Computed values

GGA-PBEsol run on SiO2(101) (α-cristobalite, 4.9 single silanols/nm²), band of the bend of CH bonded to two C and Hf (the 6th highest in wavenumber of 6 such; 6 modes per cell) at the reacting site after the step O-H* + HfCp2Cl2 → O-Hf(C5H5)2Cl* + HCl, computational cell 1.6 nm² in area (remark: not checked against measurements; the product may have lower forms) finished: infrared intensity (per cell, field normal to the surface) = 35 km/mol